Calculated properties

Q: What does HSE03 give for HfMn2O3 in P-62c, hexagonal?
A: The magnetic moment is 1.35 μB per atom.

Q: What does MS-PBEl give for a FePd3(11-20) slab in R-3m, rhombohedral (8.2 Å slab)?
A: The magnetic moment is 1.06 μB per atom.

Task: estimate the r2SCAN result for CoGe2Sr in R-3m, rhombohedral.
Answer: magnetic moment 0.24 μB per atom

Q: What does r2SCAN+rVV10 give for the (110) surface of MnRh2Al in Fm-3m (8.4 Å film)?
A: The magnetic moment is 1.20 μB per atom.

Task: estimate the HSE06 result for Al5CuMn4 in P4/mmm, tetragonal.
Answer: magnetic moment 1.29 μB per atom

Task: estimate the r2SCAN result for a NpOS(100) slab in P4/nmm, tetragonal (3.7 Å slab).
Answer: magnetic moment 1.00 μB per atom

Q: What does PBEsol+SOC give for Mg2MnNi3 in P63/mmc, hexagonal?
A: The magnetic moment is 0.62 μB per atom.

Q: What does PBEsol give for AgBr6KRe in P312, trigonal?
A: The magnetic moment is 0.33 μB per atom.

Q: What does LDA give for Ga2CrAlO6 in R3?
A: The magnetic moment is 0.30 μB per atom.

Q: What does HISS give for PrGeSi in Imma (remark: doubtful: the cells may differ in a second way, such as a distortion that only some of them made, so their differences needn't come from the stated change)?
A: The magnetic moment is 0.67 μB per atom.

Task: estimate the PBEsol result for a B12Pu(001) slab in Fm-3m, cubic (11.1 Å slab).
Answer: magnetic moment 0.37 μB per atom

Task: estimate the LDA result for a GaPu3(311) slab in Pm-3m, cubic (6.7 Å slab) (remark: not the ground state).
Answer: magnetic moment 4.13 μB per atom